Simulation summary

a symmetric Σ7 (321)[-111] tilt grain boundary in NiAl (CsCl structure) decorated with Cu on Al sites (3.26 solute atoms per nm²) was studied in r2SCAN + Landauer transport (remark: this method missed its lab check on pure metals' clean boundaries; may not be converged), where its segregation-induced change in GB specific resistance equals 0.082 fΩ m², its resistance-area product equals 0.821 fΩ m², its 1 − T̄ (T̄ = mean electron transmission probability) equals 46.2 % and its Landauer conductance per unit area equals 0.5623 ×10¹⁵ S/m².
Mo at the Σ5 (001) twist grain boundary in fcc Ir (substituting for Ir, 1.35 solute atoms per nm²) was studied in PBEsol with spin–orbit coupling + Landauer transport (remark: the same calculation in r2SCAN missed its lab check on pure metals' clean boundaries; may not be converged), where its segregation-induced change in GB specific resistance equals 0.053 fΩ m², its resistance-area product equals 0.664 fΩ m², its 1 − T̄ (T̄ = mean electron transmission probability) equals 56.1 % and its Landauer conductance per unit area equals 0.8444 ×10¹⁵ S/m².
Ta at the Σ3 (111)[1-10] symmetric tilt grain boundary in bcc W (substituting for W, 2.87 solute atoms per nm²) was studied in PBEsol + Landauer transport (remark: the same calculation in r2SCAN missed its lab check on pure metals' clean boundaries; the functionals differ widely on the added resistance; may not be converged), where its segregation-induced change in GB specific resistance equals -0.060 fΩ m², its resistance-area product equals 1.35 fΩ m², its 1 − T̄ (T̄ = mean electron transmission probability) equals 55.6 % and its Landauer conductance per unit area equals 0.4125 ×10¹⁵ S/m².
Ni at the Σ5 [001] symmetric tilt grain boundary with (210) boundary plane in fcc Al (interstitial, 2.8 solute atoms per nm²) was studied in r2SCAN + Landauer transport (remark: this method missed its lab check on pure metals' clean boundaries; may not be converged), where its segregation-induced change in GB specific resistance equals 0.040 fΩ m², its resistance-area product equals 0.476 fΩ m², its 1 − T̄ (T̄ = mean electron transmission probability) equals 40.2 % and its Landauer conductance per unit area equals 0.8443 ×10¹⁵ S/m².
Within LDA + Landauer transport, the fcc Cu Σ13 (510)[001] symmetric tilt GB with Ru at the boundary (substituting for Cu, 1.02 solute atoms per nm²) (remark: the same calculation in r2SCAN missed its lab check on pure metals' clean boundaries; what a magnetic solute adds depends strongly on the functional; the functionals differ on the solute's moment; may not be converged; its magnetic state is unsure) is found to have a segregation-induced change in GB specific resistance of 0.152 fΩ m², a resistance-area product of 0.260 fΩ m², a 1 − T̄ (T̄ = mean electron transmission probability) of 22.8 % and a Landauer conductance per unit area of 0.8746 ×10¹⁵ S/m².
Within PBEsol + Landauer transport, Mn at the Σ13 (510)[001] symmetric tilt grain boundary in bcc Mo (substituting for Mo, 1.32 solute atoms per nm²) (remark: the same calculation in r2SCAN missed its lab check on pure metals' clean boundaries; the functionals differ widely on the added resistance; what a magnetic solute adds depends strongly on the functional; the functionals differ on the solute's moment; may not be converged) is found to have a segregation-induced change in GB specific resistance of 0.010 fΩ m², a resistance-area product of 0.570 fΩ m², a 1 − T̄ (T̄ = mean electron transmission probability) of 42.0 % and a Landauer conductance per unit area of 0.7372 ×10¹⁵ S/m².